a-InGaZnO (In:Ga:Zn = 10:1:1), O atom (bonded to 4 In; 2.60 Å from the defect) at interstitial H (charge -1; as H on metal; nearest metals In at 1.8 Å, In at 1.8 Å, In at 3.2 Å, In at 3.3 Å and In at 3.5 Å) by HSE06 on r2SCAN geometries (remark: such values missed their lab check; a learned potential made the glass; usually not the lowest form at this charge; includes a lasting rearrangement of the glass) -> C_Q(¹⁷O) 2.67 MHz
a-InGaZnO4 at a low density of 4.75 g/cm³, O atom (bonded to 2 In and 1 Ga at 1.83 to 2.21 Å), sample 8, generated by quenching, no defect introduced by r2SCAN with semicore states (remark: such values missed their lab check; a learned potential made the glass) -> C_Q(¹⁷O) 5.24 MHz
a-InGaZnO (In:Ga:Zn = 3:1:2), O atom (bonded to 2 In and 2 Zn; 3.62 Å from the defect) at an O vacancy (charge 0; the missing O was bonded to 2 In, 1 Ga and 1 Zn; nearest metals In at 1.5 Å, In at 1.7 Å, Ga at 2.3 Å, Zn at 2.9 Å and Ga at 3.4 Å) by HSE06 on r2SCAN geometries (remark: such values missed their lab check; a learned potential made the glass; includes a lasting rearrangement of the glass) -> C_Q(¹⁷O) 2.80 MHz
a-InGaZnO (In:Ga:Zn = 2:1:1), O atom (bonded to 1 In, 1 Ga and 1 Zn; 3.94 Å from the defect) at an O vacancy holding one H (charge +1; as H on metal; the missing O was bonded to 2 In, 1 Ga and 1 Zn; nearest metals In at 2.1 Å, Zn at 2.2 Å, In at 2.2 Å, Ga at 2.5 Å and Zn at 3.0 Å) by LAK on r2SCAN geometries (remark: such values missed their lab check; a learned potential made the glass) -> C_Q(¹⁷O) 3.16 MHz
a-InGaZnO (In:Ga:Zn = 5:1:3), O atom (bonded to 3 In and 1 Zn; 2.81 Å from the defect) at interstitial H (charge -1; as a hydroxyl; nearest metals Ga at 2.4 Å, Ga at 2.5 Å, In at 2.6 Å, Zn at 3.0 Å and In at 3.1 Å) by HSE06 on r2SCAN geometries (remark: such values missed their lab check; a learned potential made the glass; it may ionize in a larger cell; metals trap two of the electrons, and in HSE06 such forms are almost never as stable as charge +1; includes a lasting rearrangement of the glass) -> C_Q(¹⁷O) 2.67 MHz
amorphous In-Ga mixed oxide with a molar In-to-Ga ratio of 1:2, O atom (bonded to 3 Ga; 2.29 Å from the defect) at an O vacancy holding two H (charge 0; as two H on metals; the missing O was bonded to 4 Ga; nearest metals Ga at 1.6 Å, Ga at 2.1 Å, Ga at 2.3 Å, Ga at 2.3 Å and Ga at 3.2 Å) by LAK on r2SCAN geometries (remark: such values missed their lab check; a learned potential made the glass) -> C_Q(¹⁷O) 5.13 MHz
amorphous In-Zn mixed oxide with a molar In-to-Zn ratio of 1:2, O atom (bonded to 3 In; to 3 In and 1 Zn without the defect; 2.99 Å from the defect) at an O vacancy holding one H (charge -1; as H on metal; the missing O was bonded to 4 In; nearest metals In at 1.9 Å, In at 2.2 Å, In at 2.3 Å, In at 2.7 Å and Zn at 2.9 Å) by DFT-r2SCAN (remark: such values missed their lab check; a learned potential made the glass; it may ionize in a larger cell; metals trap two of the electrons, and in HSE06 such forms are almost never as stable as charge +1) -> C_Q(¹⁷O) 2.76 MHz, quadrupolar asymmetry 0.34
amorphous In-Ga-Zn oxide (In:Ga:Zn = 1:3:2), O atom (bonded to 1 In and 2 Ga; 3.37 Å from the defect) at interstitial H (charge -1; as a hydroxyl; nearest metals Zn at 2.5 Å, In at 2.7 Å, Ga at 2.8 Å, In at 2.8 Å and In at 3.0 Å) by LAK on r2SCAN geometries (remark: such values missed their lab check; a learned potential made the glass; metals trap two of the electrons, and in HSE06 such forms are almost never as stable as charge +1; includes a lasting rearrangement of the glass) -> C_Q(¹⁷O) 4.54 MHz
a-InGaZnO (In:Ga:Zn = 1:1:4), O atom (bonded to 3 Zn; 3.14 Å from the defect) at an O vacancy holding two H (charge 0; as two H on metals; the missing O was bonded to 4 Zn; nearest metals Zn at 1.9 Å, Zn at 2.0 Å, Zn at 2.1 Å, Zn at 2.1 Å and Zn at 3.7 Å) by LAK on r2SCAN geometries (remark: such values missed their lab check; a learned potential made the glass; includes a lasting rearrangement of the glass) -> C_Q(¹⁷O) 4.03 MHz
amorphous Ga-Zn mixed oxide with a molar Ga-to-Zn ratio of 2:1, O atom (bonded to 3 Ga at 1.84 to 1.92 Å), sample 1, generated by quenching, no defect introduced by HSE06 on r2SCAN geometries (remark: such values missed their lab check; a learned potential made the glass) -> C_Q(¹⁷O) 6.20 MHz
amorphous In-Zn mixed oxide with a molar In-to-Zn ratio of 1:1, O atom (bonded to 1 In and 3 Zn; 3.94 Å from the defect) at interstitial H (charge +1; as a hydroxyl; nearest metals Zn at 2.4 Å, In at 2.5 Å, Zn at 2.6 Å, In at 2.6 Å and In at 2.7 Å) by LAK on r2SCAN geometries (remark: such values missed their lab check; a learned potential made the glass) -> C_Q(¹⁷O) -3.43 MHz
amorphous In-Ga mixed oxide with a molar In-to-Ga ratio of 1:1, O atom (bonded to 2 In and 1 Ga; 3.20 Å from the defect) at an O vacancy holding one H (charge +1; as H on metal; the missing O was bonded to 2 In and 1 Ga; nearest metals In at 1.8 Å, In at 2.0 Å, Ga at 2.8 Å, In at 3.6 Å and Ga at 3.7 Å) by HSE06 on r2SCAN geometries (remark: such values missed their lab check; a learned potential made the glass; includes a lasting rearrangement of the glass) -> C_Q(¹⁷O) 5.53 MHz
a-InGaZnO (In:Ga:Zn = 4:1:1), O atom (bonded to 2 In and 1 Zn at 1.96 to 2.12 Å), sample 2, generated by quenching, no defect introduced by r2SCAN with semicore states (remark: such values missed their lab check; a learned potential made the glass) -> C_Q(¹⁷O) 5.89 MHz
amorphous In-Ga mixed oxide with a molar In-to-Ga ratio of 3:1, O atom (bonded to 2 In and 1 Ga; to 3 In and 1 Ga without the defect; 3.08 Å from the defect) at an O vacancy holding one H (charge -1; as H on metal; the missing O was bonded to 4 In; nearest metals Ga at 1.6 Å, In at 2.2 Å, In at 2.3 Å, In at 2.6 Å and In at 3.7 Å) by DFT-r2SCAN (remark: such values missed their lab check; a learned potential made the glass; it may ionize in a larger cell; metals trap two of the electrons, and in HSE06 such forms are almost never as stable as charge +1) -> C_Q(¹⁷O) 3.54 MHz, quadrupolar asymmetry 0.47
amorphous In-Zn mixed oxide with a molar In-to-Zn ratio of 1:3, O atom (bonded to 1 In and 3 Zn; 3.73 Å from the defect) at interstitial H (charge -1; as a hydroxyl; nearest metals Zn at 2.2 Å, In at 2.4 Å, Zn at 2.5 Å, In at 2.6 Å and Zn at 2.6 Å) by HSE06 on r2SCAN geometries (remark: such values missed their lab check; a learned potential made the glass; it may ionize in a larger cell; metals trap two of the electrons, and in HSE06 such forms are almost never as stable as charge +1; includes a lasting rearrangement of the glass) -> C_Q(¹⁷O) 1.20 MHz